Calculated properties

GLLB-SC gives Zn₂CdSe₃ (P3m1) (+1.5% uniaxial strain along [11-20]) a computed E_gap of 1.61 eV. PW91 predicts that Zr₂GeSiO₈ (I4̄) (+1.2% uniaxial strain along [110]) has a computed E_gap of 3.71 eV. rev-vdW-DF2 predicts that W₄Se₃Te₅ (P3m1) (+1.6% biaxial strain in the (0001) plane) has a computed E_gap of 0.44 eV. PBE+U gives ZrHfO₄ (Pc) a computed E_gap of 3.76 eV. LDA predicts that a sheet of Hf2SSe3 has a computed E_gap of 0.70 eV. HSE06@PBE gives Rb5Cl3Br2 (Immm) a computed E_gap of 5.69 eV. PBEsol gives CrZrO₅ (Pm) (remark: doubtful: the gap is so narrow that the bands may be crossed or inverted) a computed E_gap of 0.10 eV. WC gives Al₂ScN₃ (Immm) (on the lattice of GaAl2N3) a computed E_gap of 1.13 eV.